Computed values

r2SCAN run on tetragonal Sc5P4S (I4/m, #87) finished: bare Drude plasma energy = 3.71 eV, unscreened plasma energy (minimum over polarisation directions) = 3.66 eV, first (lowest) plasmon energy = 0.97 eV, transparency window width above the plasmon energy = 0.00 eV, solar absorptivity of the opaque material = 61 %, luminous transmittance of a 10 nm thick film = 37 %
r²SCAN+rVV10 run on orthorhombic Sr6IrPt (Amm2, #38) finished: width of the hyperbolic frequency range = 0.00 eV, mean interband ε″ (800–2500 nm) = 26
HSE06 run on triclinic Rb2Pb4O7 (P-1, #2) finished: calculated lowest direct bandgap = 2.03 eV, calculated band gap in the presence of spin-orbit coupling = 1.95 eV, calculated min. direct gap (incl. SOC) = 2.05 eV
r²SCAN+rVV10 run on monoclinic ZnPaBr6 (C2/m, #12) finished: formation energy per atom = -1.36 eV atom⁻¹
r2SCAN run on cubic TiCo4Ir (F-43m, #216) finished: reflectivity (450 nm) = 58 %, reflectivity (550 nm) = 57 %, reflectivity (633 nm) = 59 %, reflectivity (650 nm) = 59 %
r2SCAN run on CeAuSn (P63/mmc) finished: Drude plasma energy ħΩ_p = 1.19 eV, √⟨v_F²⟩ = 2.70 ×10⁵ m/s, λ × ρ0 = 101 ×10⁻¹⁶ Ω m², min. plasma freq. = 1.05 eV, Drude plasma energy (maximum over directions) = 1.25 eV, electrical resistivity times electron mean free path (ρ·λ) for transport along the best axis = 94.4 ×10⁻¹⁶ Ω m²
r2SCAN run on orthorhombic Sc6Co2Ni (Immm, #71) finished: mean Sc Bader volume = 14.5 Å^3, mean Co Bader volume = 24.4 Å^3, mean Ni Bader volume = 31.4 Å^3
r²SCAN+rVV10 run on monoclinic C6H18SSi2 (C2/c, #15) finished: silicon 3p occupation number per atom = 2.0, carbon 2p occupation number per atom = 3.7, occupied C 2p band centre relative to the VBM = -3.75 eV, hydrogen 1s occupation number per atom = 0.7, occupied H 1s band centre relative to the VBM = -5.49 eV, sulfur 3p occupation number per atom = 4.7
r²SCAN+U run on monoclinic BaAg2CuF6 (P2_1/c, #14) finished: spin splitting between the valence band edges = 0.03 eV, opposite-spin CBM relative to the overall CBM = 0.28 eV
r²SCAN+rVV10 run on orthorhombic Tl2SnI4 (Cmmm, #65) finished: average Bader charge of Tl = 0.59 e, average Bader charge of Sn = 0.99 e, average Bader charge of I = -0.54 e
r2SCAN run on Mn2NiAl (F-43m) finished: total magnetic moment per atom = 0.15 μ_B/atom
r2SCAN run on orthorhombic Y4RhSn8 (Pmm2, #25) finished: bulk resistivity times mean free path along the axis where the product is largest = 49.0 ×10⁻¹⁶ Ω m²
r2SCAN run on tetragonal Mo4MnSiB2 (I4/mcm, #140) (remark: metallic, and in good metals electrons carry most of the heat) finished: B/G ratio = 1.77, longitudinal acoustic velocity = 7.45 km s⁻¹, sound velocity vT (shear mode) = 4.23 km s⁻¹, average acoustic velocity = 4.70 km s⁻¹, characteristic Debye temperature Θ = 609 K, κL,min = 1.7 W/(m K)
r2SCAN run on tetragonal RuRhPt2 (I-4m2, #119) finished: ruthenium 4d occupation number per atom = 7.2, barycentre of the filled part of the Ru 4d band referenced to the Fermi energy = -2.89 eV, rhodium 4d occupation number per atom = 8.2, barycentre of the filled part of the Rh 4d band referenced to the Fermi energy = -3.05 eV, platinum 5d occupation number per atom = 8.8, barycentre of the filled part of the Pt 5d band referenced to the Fermi energy = -3.98 eV
r2SCAN run on orthorhombic LaCr2B6 (Immm, #71) finished: modulus of elasticity in shear = 188 GPa, modulus of elasticity in tension = 426 GPa, lateral contraction ratio ν = 0.13, density = 5.85 g/cm³, inverse volume compressibility = 192 GPa, universal anisotropy index (5G_V/GR + KV/KR − 6) = 0.17
r2SCAN run on hexagonal Ti3RhC2 (P6_3/mmc, #194) finished: bare Drude plasma energy = 3.80 eV, unscreened plasma energy (minimum over polarisation directions) = 2.54 eV, first (lowest) plasmon energy = 11.66 eV, LSPR quality factor −ε′/ε″ (λ = 633 nm) = 0.05, solar absorptivity of the opaque material = 43 %, luminous transmittance of a 10 nm thick film = 24 %
r²SCAN+rVV10 run on monoclinic Zr4SiTe5 (C2/m, #12) finished: stiffness coefficient c44 = 43.5 GPa, stiffness coefficient c55 = 30.6 GPa, stiffness coefficient c66 = 34.1 GPa, stiffness coefficient c15 = 5.0 GPa, stiffness coefficient c25 = -6.7 GPa, stiffness coefficient c35 = -6.2 GPa
r2SCAN run on orthorhombic Ba3Mg4Zn4 (Immm, #71) finished: stiffness coefficient c11 = 32.2 GPa, stiffness coefficient c12 = 34.9 GPa, stiffness coefficient c13 = 25.5 GPa, stiffness coefficient c22 = 39.4 GPa, stiffness coefficient c23 = 10.4 GPa, stiffness coefficient c33 = 41.2 GPa
r²SCAN+rVV10 run on tetragonal NaCuIn2Te4 (I-4, #82) finished: principal component of the electric field gradient at the sodium site = -0.062 ×10²¹ V/m², EFG asymmetry parameter η at the Na site = 0.00, size of the Na NMR quadrupolar coupling CQ = 0.155 MHz, highest ν_NQR(Na) = 0.078 MHz, principal component of the electric field gradient at the copper site = 1.24 ×10²¹ V/m², EFG asymmetry parameter η at the Cu site = 0.00
r²SCAN+rVV10 run on triclinic C12H9ClMnN8 (P-1, #2) finished: conduction-band density-of-states effective mass = 7.4 m_0, NC (300 K) = 5e+20 per cm³, energy offset of the next same-spin conduction band = 0.00 eV, valence band DOS mass = 16 m_0, valence-band effective DOS at 300 K = 1.6e+21 per cm³, energy separation to the next valence band of the same spin = 0.00 eV
r2SCAN run on Ba2CaIn2O6 (I4/mmm) finished: ab-plane effective electron mass = 0.28 m_0, conduction-band effective mass along c = 0.72 m_0
HSE06 run on tetragonal SrCaTiO4 (I4mm, #107) finished: calculated energy band gap = 3.48 eV
r²SCAN+rVV10 run on triclinic C19H15BBrNO2 (P-1, #2) finished: E above hull = 212 meV atom⁻¹, E_coh per atom = 5.30 eV atom⁻¹, density = 1.59 g/cm³
r²SCAN+rVV10 run on rhombohedral scandium(III) telluride (R-3c, #167) finished: mean Sc Bader volume = 11.8 Å^3, mean Te Bader volume = 42.2 Å^3
r2SCAN run on tetragonal BaIr2Si2 (I4/mmm, #139) finished: bare Drude plasma energy = 3.37 eV, unscreened plasma energy (minimum over polarisation directions) = 2.89 eV, first (lowest) plasmon energy = 8.92 eV, solar absorptivity of the opaque material = 53 %, luminous transmittance of a 10 nm thick film = 39 %, width of the hyperbolic frequency range = 0.00 eV
r2SCAN run on monoclinic Y2Ag3SbSe6 (C2/m, #12) finished: stiffness coefficient c46 = 9.3 GPa
r2SCAN run on monoclinic Rb3Na2IrO6 (C2/m, #12) finished: formation energy per atom = -1.31 eV atom⁻¹
r2SCAN run on trigonal CaAgAu2Ga2 (P-3m1, #164) finished: imaginary part of the interband dielectric function at 3 eV = 8.5, imaginary part of the interband dielectric function at 5 eV = 5.5
r2SCAN run on tetragonal LaPd12 (I4/mmm, #139) finished: formation energy per atom = -0.25 eV atom⁻¹
r2SCAN run on tetragonal Ni2PtAl (P4/mmm, #123) (remark: metallic, and in good metals electrons carry most of the heat) finished: B/G ratio = 2.05, longitudinal acoustic velocity = 5.57 km s⁻¹, sound velocity vT (shear mode) = 3.03 km s⁻¹, average acoustic velocity = 3.38 km s⁻¹, characteristic Debye temperature Θ = 435 K, κL,min = 1.2 W/(m K)
r2SCAN run on MgRh2Ga (Fm-3m) finished: absorption cross section per particle volume (C_abs/V) for a small sphere immersed in water, 400 to 700 nm = 19 μm²/μm³, absorption cross section per particle volume (C_abs/V) for a small sphere immersed in water, 700 to 1350 nm = 7.7 μm²/μm³
r²SCAN+rVV10 run on alpha-Zr(HPO4)2·H2O finished: B/G ratio = 0.91, longitudinal acoustic velocity = 4.49 km s⁻¹, sound velocity vT (shear mode) = 2.99 km s⁻¹, average acoustic velocity = 3.27 km s⁻¹, characteristic Debye temperature Θ = 442 K, κL,min = 1.2 W/(m K)